DFT results

Compound	Case	Functional	Remark	C_Q(⁶⁷Zn) [MHz]	Electric field gradient asymmetry parameter
amorphous InGaZnO4	Zn atom (bonded to 4 O; 3.43 Å from the defect) at interstitial H (charge -1; as a hydroxyl; nearest metals Ga at 2.3 Å, Ga at 2.5 Å, Zn at 2.8 Å, In at 2.9 Å and In at 3.0 Å)	DFT (r2SCAN)	such values missed their lab check; a learned potential made the glass; it may ionize in a larger cell; metals trap two of the electrons, and in HSE06 such forms are almost never as stable as charge +1; includes a lasting rearrangement of the glass	23.6	0.49